Relaxed structures from a DFT study of interstitial He at the Si core of the Frank partial of vacancy type in SiC (P63mc)

They can include metastable forms and reference structures, such as a clean host or a free molecule. Learned potentials proposed many of the starting structures, and made any amorphous part.

The defect in the dipole's cell (C360HeSi360, charge -2), relaxed in r2SCAN:
721
Lattice="15.9459 -19.0004 0.0069 16.0182 19.0004 0.1043 0 0 12.3107" pbc="T T T"
Si 21.267 -10.884 0.047
C 15.938 -9.072 0.033
Si 19.475 -8.433 0.048
C 14.197 -6.486 0.048
C 21.254 -8.998 0.053
Si 24.8 -8.037 0.069
C 19.481 -6.548 0.066
C 24.801 -6.17 0.07
Si 15.983 -5.927 0.062
Si 21.237 -5.862 0.07
C 16.03 -4.058 0.091
C 21.249 -4.002 0.084
C 10.709 -3.707 0.064
Si 17.796 -3.434 0.091
Si 12.549 -3.335 0.094
Si 22.987 -3.308 0.077
C 17.869 -1.565 0.114
C 23.141 -1.423 0.082
Si 16.133 -0.933 0.132
Si 21.346 -0.899 0.107
C 21.238 0.919 0.142
Si 19.527 1.543 0.134
C 8.987 2.864 0.118
C 14.291 3.411 0.146
C 19.49 3.419 0.117
Si 10.733 3.746 0.147
Si 21.259 3.967 0.107
Si 16.034 4.055 0.129
C 10.689 5.605 0.112
Si 7.119 5.747 0.067
C 21.28 5.841 0.095
C 16.011 5.93 0.109
Si 12.46 6.376 0.112
Si 17.776 6.566 0.101
C 7.129 7.653 0.067
C 12.47 8.254 0.095
C 17.77 8.461 0.087
Si 10.662 8.684 0.088
Si 15.995 9.076 0.088
C 10.665 10.563 0.072
C 12.689 -1.51 0.169
Si 10.98 -0.869 0.224
C 16.112 0.931 0.151
Si 14.384 1.55 0.182
C 11.039 0.919 0.281
Si 9.22 1.023 0.392
Si 6.354 0.229 1.228
C 7.999 -3.319 1.41
Si 4.457 -2.307 1.429
C 4.494 -0.358 1.357
C 16.788 -16.753 1.49
C 18.622 -14.2 1.529
C 13.241 -14.033 1.522
Si 15.034 -13.487 1.527
C 9.735 -11.096 1.531
Si 13.289 -10.82 1.546
C 7.947 -8.388 1.51
Si 11.515 -8.146 1.545
C 6.166 -5.676 1.484
Si 7.971 -5.226 1.468
C 2.63 -2.903 1.461
Si 0.79 0.323 1.452
C 6.35 2.285 1.484
Si 2.665 2.877 1.482
Si 20.408 -13.518 1.553
C 15.047 -11.567 1.55
C 20.404 -11.589 1.577
Si 18.61 -10.995 1.566
C 18.6 -9.097 1.582
C 13.269 -8.926 1.559
C 23.926 -8.749 1.606
Si 16.832 -8.455 1.578
Si 22.12 -8.304 1.597
C 16.844 -6.567 1.599
C 22.118 -6.439 1.607
C 11.52 -6.263 1.559
Si 18.611 -5.934 1.606
Si 13.34 -5.83 1.589
Si 23.867 -5.705 1.608
C 18.644 -4.065 1.626
C 13.397 -3.981 1.629
C 23.843 -3.891 1.612
Si 15.183 -3.416 1.634
Si 20.397 -3.399 1.626
Si 9.817 -3.011 1.606
Si 25.487 -2.954 1.61
C 29.113 -2.933 1.6
C 20.482 -1.546 1.644
Si 24.218 -1.067 1.606
C 30.905 -0.305 1.582
C 25.293 0.467 1.573
Si 27.189 0.528 1.591
C 27.378 2.526 1.608
Si 29.189 3.026 1.608
Si 8.038 3.307 1.631
C 22.1 3.35 1.646
Si 23.886 3.787 1.617
C 8.031 5.217 1.618
C 23.938 5.646 1.62
C 18.643 5.929 1.641
Si 25.758 6 1.626
Si 9.779 6.098 1.643
Si 15.129 6.535 1.646
Si 20.423 6.495 1.633
C 9.799 7.981 1.628
Si 7.984 8.376 1.608
C 15.125 8.422 1.631
C 20.42 8.385 1.622
Si 23.996 8.717 1.621
Si 13.332 8.943 1.63
Si 18.66 9.071 1.623
C 13.32 10.842 1.615
C 18.644 10.973 1.611
Si 11.511 11.304 1.61
Si 22.204 11.411 1.608
Si 16.86 11.631 1.611
C 11.497 13.216 1.604
C 16.843 13.554 1.597
Si 13.217 14.093 1.601
Si 18.64 14.172 1.588
Si 14.972 16.757 1.584
C 15.273 -1.553 1.671
Si 13.549 -0.914 1.705
Si 18.73 -0.932 1.654
C 13.56 0.927 1.733
C 18.673 0.928 1.673
Si 22.198 1.48 1.686
Si 16.95 1.561 1.685
C 11.677 3.322 1.696
C 16.892 3.439 1.668
Si 13.41 3.99 1.682
Si 18.647 4.049 1.656
C 13.372 5.842 1.654
C 9.949 -1.179 1.794
Si 11.825 1.507 1.794
C 8.762 -0.07 2.042
C 7.282 -0.562 2.611
Si 7.18 -2.512 2.905
Si 3.566 0.304 2.932
C 14.049 -16.69 3.037
Si 15.874 -16.099 3.035
Si 8.848 -7.852 3.048
C 8.833 -5.95 3.025
Si 5.314 -4.95 3.016
C 5.347 -3.004 2.977
C 1.724 -0.325 2.978
C 3.589 2.237 3.011
Si 5.404 2.907 3.032
C 15.919 -14.171 3.062
Si 17.715 -13.556 3.072
Si 12.385 -13.296 3.064
C 17.721 -11.636 3.098
C 12.39 -11.378 3.081
Si 15.945 -10.968 3.094
Si 21.267 -10.884 3.124
Si 10.639 -10.57 3.072
C 15.938 -9.072 3.111
C 21.254 -8.998 3.131
C 10.603 -8.675 3.078
Si 14.18 -8.364 3.104
Si 19.475 -8.433 3.126
Si 24.8 -8.037 3.147
C 14.196 -6.486 3.126
C 19.481 -6.547 3.143
C 24.802 -6.17 3.147
Si 15.983 -5.927 3.14
Si 21.238 -5.861 3.147
Si 10.662 -5.572 3.097
Si 26.52 -5.254 3.148
C 10.709 -3.707 3.142
C 26.491 -3.329 3.147
Si 28.159 -2.323 3.139
C 23.15 -1.422 3.15
C 28.084 -0.27 3.129
Si 29.963 0.353 3.125
Si 24.456 1.262 3.099
C 24.714 3.103 3.148
C 5.386 4.87 3.084
Si 7.119 5.747 3.145
C 7.129 7.653 3.144
C 10.665 10.563 3.15
C 21.306 10.844 3.149
Si 19.541 11.582 3.147
C 14.149 13.494 3.14
C 19.53 13.505 3.13
Si 15.929 14.188 3.135
C 15.907 16.116 3.121
Si 17.728 16.75 3.103
C 16.029 -4.058 3.168
C 21.251 -4.001 3.16
Si 17.795 -3.434 3.169
Si 12.549 -3.335 3.172
Si 22.991 -3.307 3.151
C 17.866 -1.565 3.192
C 12.689 -1.51 3.247
Si 16.132 -0.933 3.21
Si 21.351 -0.899 3.181
C 16.112 0.931 3.229
C 21.243 0.919 3.219
Si 19.53 1.543 3.211
C 8.987 2.864 3.195
Si 26.544 3.321 3.15
C 14.291 3.411 3.223
C 19.49 3.419 3.194
Si 10.733 3.746 3.224
Si 21.26 3.966 3.184
Si 16.034 4.055 3.207
C 26.611 5.254 3.163
C 10.689 5.605 3.19
C 21.28 5.841 3.173
C 16.011 5.93 3.187
Si 23.08 6.32 3.16
Si 12.46 6.376 3.189
Si 17.776 6.566 3.179
C 23.079 8.202 3.16
C 12.47 8.254 3.172
C 17.77 8.461 3.165
Si 10.662 8.684 3.165
Si 21.325 8.948 3.159
Si 15.995 9.077 3.166
C 15.976 10.98 3.152
Si 14.176 11.554 3.151
Si 10.98 -0.869 3.302
Si 14.384 1.55 3.26
C 11.039 0.919 3.359
Si 9.22 1.023 3.47
Si 6.354 0.229 4.305
C 4.494 -0.358 4.435
Si 7.971 -5.226 4.546
C 7.998 -3.319 4.488
C 2.63 -2.903 4.538
Si 4.457 -2.307 4.506
Si 0.79 0.323 4.53
C 16.788 -16.753 4.567
C 18.622 -14.2 4.606
C 13.241 -14.033 4.599
Si 15.034 -13.487 4.605
Si 20.408 -13.518 4.63
C 15.047 -11.567 4.628
C 9.735 -11.096 4.608
Si 18.61 -10.995 4.643
Si 13.289 -10.82 4.623
C 13.269 -8.926 4.637
C 7.947 -8.388 4.588
Si 11.515 -8.146 4.623
C 11.52 -6.263 4.637
C 6.166 -5.676 4.561
C 25.294 0.466 4.645
C 6.35 2.285 4.561
Si 2.665 2.877 4.559
C 20.404 -11.589 4.655
C 18.6 -9.097 4.659
C 23.926 -8.749 4.683
Si 16.832 -8.455 4.655
Si 22.12 -8.304 4.674
C 16.844 -6.567 4.676
C 22.118 -6.439 4.685
Si 18.611 -5.934 4.684
Si 13.34 -5.83 4.667
Si 23.867 -5.705 4.686
C 18.644 -4.065 4.703
C 13.397 -3.981 4.706
C 23.843 -3.891 4.688
Si 15.183 -3.416 4.712
Si 20.397 -3.399 4.701
Si 9.817 -3.011 4.684
Si 25.487 -2.955 4.687
C 29.113 -2.934 4.677
C 15.274 -1.553 4.75
C 20.482 -1.546 4.718
Si 24.218 -1.068 4.679
Si 18.73 -0.932 4.73
C 30.905 -0.306 4.659
Si 27.19 0.528 4.665
C 27.378 2.526 4.685
Si 29.189 3.026 4.685
Si 8.038 3.307 4.709
C 22.1 3.35 4.723
C 16.892 3.439 4.746
Si 23.886 3.787 4.691
Si 18.647 4.048 4.733
C 8.031 5.217 4.696
C 23.938 5.646 4.696
C 13.372 5.842 4.731
C 18.643 5.929 4.719
Si 25.758 6 4.703
Si 9.779 6.098 4.721
Si 15.129 6.535 4.724
Si 20.423 6.495 4.71
C 9.799 7.981 4.706
Si 7.984 8.376 4.686
C 15.125 8.422 4.708
C 20.42 8.385 4.7
Si 23.996 8.717 4.699
Si 13.332 8.943 4.708
Si 18.66 9.071 4.701
C 13.321 10.841 4.692
C 18.644 10.973 4.688
Si 11.511 11.304 4.687
Si 22.204 11.411 4.686
Si 16.86 11.631 4.688
C 11.497 13.216 4.679
C 16.843 13.554 4.675
Si 13.217 14.093 4.678
Si 18.64 14.172 4.665
Si 14.972 16.757 4.661
Si 13.549 -0.914 4.783
C 13.56 0.927 4.811
C 18.674 0.928 4.75
Si 22.198 1.481 4.768
Si 16.951 1.561 4.762
C 11.677 3.322 4.774
Si 13.41 3.99 4.759
C 9.949 -1.179 4.871
Si 11.825 1.507 4.871
C 8.762 -0.07 5.119
C 7.282 -0.562 5.689
Si 7.18 -2.512 5.982
Si 3.566 0.304 6.009
C 14.05 -16.689 6.115
Si 15.875 -16.098 6.113
C 15.92 -14.17 6.139
Si 17.715 -13.556 6.149
Si 12.386 -13.295 6.142
Si 10.639 -10.57 6.15
Si 8.848 -7.852 6.126
C 8.833 -5.95 6.103
Si 5.314 -4.95 6.093
C 5.347 -3.004 6.055
C 1.724 -0.325 6.055
C 3.59 2.237 6.088
Si 5.405 2.907 6.11
C 17.721 -11.636 6.176
C 12.39 -11.378 6.159
Si 15.945 -10.967 6.171
Si 21.267 -10.884 6.202
C 15.938 -9.072 6.188
C 21.254 -8.998 6.208
C 10.603 -8.675 6.156
Si 14.18 -8.364 6.182
Si 19.475 -8.433 6.203
Si 24.8 -8.037 6.224
C 14.197 -6.486 6.203
C 19.481 -6.548 6.22
C 24.801 -6.171 6.224
Si 15.983 -5.927 6.218
Si 21.237 -5.862 6.224
Si 10.662 -5.572 6.175
Si 26.521 -5.257 6.225
C 16.03 -4.058 6.246
C 21.249 -4.002 6.236
C 10.709 -3.707 6.219
Si 17.796 -3.434 6.246
Si 12.549 -3.335 6.249
Si 22.987 -3.309 6.225
C 26.493 -3.336 6.22
Si 28.159 -2.324 6.216
C 23.14 -1.424 6.217
C 28.086 -0.267 6.203
Si 29.965 0.354 6.203
Si 24.458 1.268 6.166
C 24.713 3.106 6.223
Si 26.544 3.324 6.226
C 5.386 4.87 6.161
C 26.611 5.255 6.24
Si 7.119 5.747 6.223
Si 23.081 6.318 6.238
C 7.129 7.653 6.222
C 23.079 8.201 6.237
C 17.77 8.461 6.242
Si 10.662 8.684 6.243
Si 21.325 8.948 6.237
Si 15.995 9.076 6.244
C 10.665 10.563 6.227
C 21.306 10.843 6.226
C 15.976 10.98 6.23
Si 14.176 11.554 6.229
Si 19.541 11.582 6.224
C 14.15 13.493 6.217
C 19.53 13.505 6.207
Si 15.929 14.188 6.212
C 15.908 16.116 6.199
Si 17.729 16.75 6.181
C 17.869 -1.564 6.27
C 12.689 -1.51 6.325
Si 16.133 -0.933 6.287
Si 21.346 -0.899 6.256
C 16.112 0.931 6.306
C 21.241 0.919 6.297
Si 19.528 1.544 6.289
Si 14.384 1.55 6.337
C 8.987 2.864 6.273
C 14.291 3.411 6.301
C 19.49 3.419 6.272
Si 10.733 3.746 6.302
Si 21.26 3.967 6.262
Si 16.034 4.055 6.284
C 10.689 5.605 6.267
C 21.28 5.841 6.25
C 16.011 5.93 6.265
Si 12.46 6.376 6.267
Si 17.776 6.566 6.256
C 12.47 8.254 6.25
Si 10.98 -0.869 6.38
C 11.039 0.919 6.436
Si 9.22 1.023 6.548
Si 6.353 0.229 7.383
C 4.494 -0.358 7.513
C 16.789 -16.752 7.645
C 6.166 -5.676 7.639
Si 7.971 -5.226 7.623
C 7.998 -3.319 7.565
C 2.63 -2.903 7.616
Si 4.457 -2.307 7.584
Si 0.791 0.323 7.607
C 6.35 2.285 7.639
Si 2.665 2.877 7.637
C 18.622 -14.2 7.684
C 13.242 -14.031 7.677
Si 15.035 -13.486 7.683
Si 20.408 -13.518 7.708
C 15.048 -11.566 7.706
C 20.404 -11.589 7.732
C 9.735 -11.096 7.686
Si 18.61 -10.995 7.721
Si 13.289 -10.82 7.701
C 18.6 -9.096 7.737
C 13.269 -8.926 7.715
Si 16.832 -8.455 7.733
C 7.947 -8.388 7.665
Si 11.515 -8.146 7.7
C 11.52 -6.263 7.714
Si 13.34 -5.83 7.744
Si 24.208 -1.069 7.733
C 30.907 -0.304 7.736
C 25.286 0.475 7.708
Si 27.198 0.545 7.734
Si 18.639 14.172 7.743
Si 14.975 16.758 7.738
C 23.926 -8.749 7.761
Si 22.119 -8.305 7.752
C 16.845 -6.566 7.754
C 22.117 -6.441 7.762
Si 18.612 -5.934 7.761
Si 23.864 -5.708 7.763
C 18.645 -4.064 7.781
C 13.397 -3.981 7.784
C 23.835 -3.896 7.763
Si 15.184 -3.416 7.79
Si 20.399 -3.399 7.78
Si 9.817 -3.011 7.762
Si 25.478 -2.969 7.752
C 29.117 -2.937 7.753
C 15.274 -1.553 7.827
C 20.487 -1.546 7.798
Si 18.733 -0.933 7.809
C 18.673 0.928 7.828
Si 22.191 1.481 7.848
Si 16.951 1.56 7.84
C 27.379 2.532 7.761
Si 29.192 3.029 7.763
Si 8.038 3.307 7.787
C 22.099 3.35 7.802
C 16.892 3.439 7.824
Si 23.886 3.784 7.77
Si 13.41 3.99 7.837
Si 18.647 4.049 7.811
C 8.031 5.217 7.774
C 23.938 5.644 7.774
C 13.372 5.842 7.809
C 18.643 5.929 7.796
Si 25.758 5.999 7.781
Si 9.779 6.098 7.799
Si 15.129 6.535 7.802
Si 20.424 6.495 7.788
C 9.799 7.981 7.784
Si 7.984 8.376 7.763
C 15.125 8.422 7.786
C 20.42 8.385 7.777
Si 23.996 8.717 7.777
Si 13.332 8.943 7.786
Si 18.66 9.071 7.778
C 13.321 10.841 7.77
C 18.644 10.973 7.766
Si 11.511 11.304 7.765
Si 22.204 11.41 7.763
Si 16.86 11.631 7.766
C 11.497 13.215 7.758
C 16.843 13.554 7.752
Si 13.217 14.09 7.755
C 9.949 -1.179 7.949
Si 13.55 -0.914 7.86
C 13.56 0.927 7.888
Si 11.825 1.507 7.949
C 11.677 3.322 7.852
C 8.762 -0.07 8.197
C 7.282 -0.562 8.767
C 5.347 -3.004 9.133
Si 7.18 -2.512 9.06
C 1.724 -0.325 9.133
Si 3.566 0.304 9.087
C 14.054 -16.684 9.193
Si 15.876 -16.096 9.191
C 15.921 -14.169 9.217
Si 17.716 -13.555 9.227
Si 12.386 -13.295 9.219
C 12.39 -11.378 9.236
Si 15.946 -10.967 9.249
Si 10.639 -10.571 9.227
C 10.603 -8.675 9.233
Si 8.848 -7.852 9.204
C 8.833 -5.95 9.18
Si 5.314 -4.95 9.171
C 3.59 2.237 9.166
Si 5.405 2.907 9.188
C 5.386 4.871 9.239
C 17.722 -11.635 9.254
Si 21.267 -10.884 9.28
C 15.938 -9.071 9.266
C 21.254 -8.999 9.286
Si 14.18 -8.363 9.26
Si 19.475 -8.433 9.281
Si 24.8 -8.037 9.302
C 14.197 -6.486 9.281
C 19.481 -6.547 9.298
C 24.8 -6.17 9.302
Si 15.984 -5.927 9.295
Si 21.238 -5.861 9.303
Si 10.662 -5.572 9.252
Si 26.519 -5.255 9.303
C 16.03 -4.058 9.324
C 21.252 -4.001 9.316
C 10.709 -3.707 9.297
Si 17.797 -3.434 9.324
Si 12.549 -3.335 9.327
Si 22.993 -3.306 9.306
C 26.485 -3.339 9.302
Si 28.173 -2.331 9.294
C 17.869 -1.565 9.347
C 23.162 -1.419 9.305
He 25.986 -1.069 9.287
Si 21.357 -0.9 9.337
C 28.108 -0.25 9.284
Si 29.968 0.36 9.281
Si 24.452 1.263 9.254
C 24.713 3.102 9.303
Si 26.544 3.322 9.306
C 19.49 3.419 9.35
Si 21.259 3.967 9.34
C 26.611 5.254 9.318
C 10.689 5.605 9.345
Si 7.12 5.747 9.3
C 21.28 5.841 9.328
C 16.011 5.93 9.342
Si 23.081 6.318 9.316
Si 12.46 6.376 9.345
Si 17.776 6.566 9.334
C 7.129 7.653 9.3
C 23.079 8.201 9.315
C 12.47 8.254 9.328
C 17.77 8.461 9.32
Si 10.662 8.684 9.321
Si 21.325 8.947 9.314
Si 15.995 9.076 9.322
C 10.665 10.563 9.305
C 21.306 10.843 9.304
C 15.976 10.98 9.308
Si 14.176 11.554 9.307
Si 19.541 11.582 9.302
C 14.149 13.493 9.296
C 19.53 13.505 9.285
Si 15.929 14.188 9.29
C 15.907 16.116 9.277
Si 17.729 16.75 9.259
C 12.689 -1.51 9.402
Si 16.133 -0.933 9.365
C 16.112 0.931 9.384
C 21.238 0.918 9.376
Si 19.527 1.543 9.367
Si 14.384 1.55 9.415
C 8.987 2.864 9.351
C 14.291 3.411 9.379
Si 10.733 3.746 9.38
Si 16.034 4.055 9.362
Si 10.98 -0.869 9.457
C 11.039 0.919 9.514
Si 9.22 1.023 9.625
Si 6.353 0.229 10.461
C 7.998 -3.319 10.643
C 4.494 -0.358 10.59
C 16.789 -16.752 10.723
C 7.947 -8.388 10.743
C 6.166 -5.676 10.717
Si 7.971 -5.226 10.701
C 2.63 -2.903 10.693
Si 4.457 -2.307 10.662
Si 0.791 0.323 10.686
C 6.35 2.285 10.716
Si 2.665 2.877 10.715
C 18.622 -14.2 10.762
C 13.242 -14.031 10.755
Si 15.035 -13.486 10.76
Si 20.408 -13.518 10.785
C 15.048 -11.566 10.783
C 20.404 -11.589 10.81
C 9.735 -11.096 10.764
Si 18.61 -10.995 10.799
Si 13.289 -10.82 10.778
C 18.6 -9.096 10.815
C 13.269 -8.926 10.792
C 23.926 -8.749 10.839
Si 16.832 -8.455 10.811
Si 22.12 -8.304 10.83
Si 11.515 -8.146 10.778
C 16.845 -6.566 10.831
C 22.117 -6.44 10.841
C 11.52 -6.263 10.792
Si 18.612 -5.934 10.839
Si 13.34 -5.83 10.822
Si 23.865 -5.707 10.842
C 23.836 -3.894 10.847
Si 9.817 -3.011 10.839
C 29.117 -2.937 10.835
C 30.907 -0.304 10.815
C 25.286 0.48 10.824
Si 27.197 0.546 10.833
C 27.38 2.533 10.842
Si 29.192 3.03 10.841
Si 23.886 3.784 10.849
Si 7.984 8.376 10.841
C 13.321 10.841 10.848
C 18.644 10.973 10.844
Si 11.511 11.304 10.843
Si 22.204 11.41 10.841
Si 16.86 11.631 10.844
C 11.497 13.216 10.836
C 16.843 13.554 10.83
Si 13.217 14.09 10.834
Si 18.639 14.172 10.821
Si 14.975 16.758 10.817
C 18.645 -4.064 10.859
C 13.397 -3.981 10.862
Si 15.184 -3.416 10.867
Si 20.399 -3.399 10.858
Si 25.479 -2.966 10.854
C 15.274 -1.553 10.905
C 20.487 -1.546 10.874
Si 24.208 -1.065 10.863
Si 13.55 -0.914 10.938
Si 18.733 -0.933 10.886
C 18.672 0.928 10.906
Si 22.191 1.48 10.922
Si 16.95 1.56 10.918
Si 8.038 3.307 10.864
C 11.677 3.322 10.929
C 16.892 3.439 10.901
C 22.099 3.35 10.879
Si 13.41 3.99 10.915
Si 18.647 4.049 10.889
C 8.031 5.217 10.851
C 23.938 5.644 10.852
C 13.372 5.842 10.887
C 18.643 5.929 10.874
Si 25.758 5.999 10.859
Si 9.779 6.098 10.876
Si 15.129 6.535 10.879
Si 20.423 6.495 10.866
C 9.799 7.981 10.862
C 15.125 8.422 10.864
C 20.42 8.385 10.855
Si 23.996 8.717 10.854
Si 13.332 8.943 10.863
Si 18.66 9.071 10.856
C 9.949 -1.179 11.027
C 13.56 0.927 10.966
Si 11.825 1.507 11.027
C 8.762 -0.07 11.274
C 7.282 -0.562 11.844
Si 7.18 -2.512 12.137
Si 5.314 -4.95 12.249
C 5.347 -3.004 12.21
C 1.725 -0.325 12.211
Si 3.566 0.304 12.165
C 3.59 2.237 12.244
C 14.05 -16.689 12.271
Si 15.875 -16.098 12.268
C 15.92 -14.17 12.295
Si 17.715 -13.556 12.304
Si 12.386 -13.295 12.297
C 17.721 -11.636 12.331
C 12.39 -11.378 12.314
Si 15.945 -10.967 12.327
Si 10.639 -10.57 12.305
C 10.603 -8.675 12.311
Si 14.18 -8.364 12.337
Si 8.848 -7.852 12.281
C 8.833 -5.95 12.258
Si 10.662 -5.572 12.33
Si 24.454 1.271 12.344
Si 5.405 2.907 12.265
C 5.386 4.87 12.317
Si 17.729 16.75 12.337
Si 26.521 -5.256 12.382
C 26.493 -3.335 12.384
Si 28.159 -2.324 12.372
C 28.086 -0.267 12.365
Si 29.965 0.354 12.359
C 24.713 3.108 12.384
Si 26.544 3.324 12.385
C 26.611 5.256 12.396
Si 23.08 6.318 12.393
C 23.079 8.201 12.393
Si 21.325 8.948 12.392
C 21.306 10.843 12.382
C 15.976 10.98 12.385
Si 14.176 11.554 12.384
Si 19.541 11.582 12.38
C 14.15 13.493 12.374
C 19.53 13.505 12.363
Si 15.929 14.188 12.368
C 15.908 16.116 12.355
